Computed values

Formula; System; Theory; Remark; Result
bare Ru(0001); "reaction [C2F3O2]* + HfCl4 → Cl* + [C2F3O2]HfCl3* at a full inhibitor layer of CF3COOH (bound by CF3COOH → C2O2F3* + ½ H2; 6.3 per nm²), 1.57 nm² cell, gas at 10 Pa"; transition-state theory on rev-vdW-DF2//r2SCAN+rVV10; "not checked against measurements; from a constrained structure, not a true saddle; the top may be a constrained point on the way into the layer; with estimated vibrations"; "log₁₀ of the net reaction rate per surface site (s⁻¹) at 150 °C, side reactions ignored -26.6; log₁₀ of the net reaction rate per surface site (s⁻¹) at 250 °C, side reactions ignored -21.6"
a-SiO2 slab with 4.1 surface OH per nm²; "reaction O-H* + Ru(EtCp)2 → O-Ru(EtCp)* + EtCpH (Ru(EtCp)2 = bis(ethylcyclopentadienyl)ruthenium) at a full inhibitor layer of phenol (bound by phenol + OH* → C6H5O* + H2O; 4.1 per nm²), less one molecule per cell,, 1.45 nm² periodic slab, gas held at 10 Pa"; transition-state theory on optB88-vdW//r2SCAN+rVV10; "not checked against measurements; from a constrained structure, not a true saddle; one patch of a glass that a learned potential made; the final products' energy is unknown; the slab has a lower form; with estimated vibrations"; "log₁₀ of the net reaction rate per surface site (s⁻¹) at 150 °C, side reactions ignored -62.1; log₁₀ of the net reaction rate per surface site (s⁻¹) at 250 °C, side reactions ignored -50.9; log₁₀ of the net reaction rate per surface site (s⁻¹) at 350 °C, side reactions ignored -43.2"
pristine TiN(100); "reaction InMe3 → InMe2* + Me* (InMe3 = trimethylindium) at a full inhibitor layer of aniline (bound by aniline → C6H6N* + ½ H2; 4.5 per nm²), less one molecule per cell,, 1.78 nm² periodic slab, gas held at 10 Pa"; transition-state theory on r2SCAN+rVV10; "not checked against measurements; its electronic state is in doubt; the product can fall back, so it assumes a further step that takes 1 s; with estimated vibrations"; "log₁₀ of the net reaction rate per surface site (s⁻¹) at 150 °C, side reactions ignored -11.1; log₁₀ of the net reaction rate per surface site (s⁻¹) at 250 °C, side reactions ignored -11.7; log₁₀ of the net reaction rate per surface site (s⁻¹) at 350 °C, side reactions ignored -12.1"
amorphous HfO2 with 6.7 OH per nm²; "reaction C6H15OSi* + H2O → C6H16OSi + OH* at a full inhibitor layer of butyl(dimethylamino)dimethylsilane (bound by SiMe2(nBu)(NMe2) + H* → SiC6H15* + C2H7N; 2.5 per nm²), 1.19 nm² cell, gas at 10 Pa"; transition-state theory on ωB97M-V//r2SCAN+rVV10; "r2SCAN+rVV10 missed its lab check on layers' densities and losses; crowded by its periodic images; one patch of a glass that a learned potential made; other bonds change too; the loss may only thin the layer"; "log₁₀ of the net reaction rate per surface site (s⁻¹) at 150 °C, side reactions ignored -2.2; log₁₀ of the net reaction rate per surface site (s⁻¹) at 250 °C, side reactions ignored -0.2; log₁₀ of the net reaction rate per surface site (s⁻¹) at 350 °C, side reactions ignored 1.1; log₁₀ of the net reaction rate per surface site (s⁻¹) at 450 °C, side reactions ignored 2.0"